Calculated properties

Na2Pb3US6 in C2/m; r2SCAN+rVV10 shifted to the HSE06 gap; calculated blueshift of the absorption onset from the bandgap: 0.24 eV; photon energy at which the direct absorption coefficient reaches 10 μm⁻¹: 3.94 eV; α_direct at λ = 589 nm: 0.00 per μm; ideal solar cell efficiency for a 0.5 μm thick absorber with direct absorption only: 6.1 %